PET-MAD-S 1.6+D3(BJ) (machine-learned potential) run on CuAgBr2 (P-4m2) (remark: doubtful: the cell and its end members may not have kept one structure) finished: energy of mixing from AgBr and CuBr in the F-43m structure = 3.229 meV/atom